DFT results

Hg1 Mg3 O6 Zn2 (C2) / r2SCAN+SOC / calculated band gap: 1.37 eV